Simulation summary

* gaseous Ni(CO)2(py), name: dicarbonyl(pyridine)nickel: binary-encounter-Bethe (BEB) theory on G0W0 levels//ωB97X-D3(BJ) (remark: not checked against measurements) Maxwellian electron-impact ionization rate coefficient at T_e = 2 eV 1.2e-15 m³/s, Maxwellian electron-impact ionization rate coefficient at T_e = 3 eV 6.6e-15 m³/s, Maxwellian electron-impact ionization rate coefficient at T_e = 5 eV 3.4e-14 m³/s, Maxwellian electron-impact ionization rate coefficient at T_e = 10 eV 1.6e-13 m³/s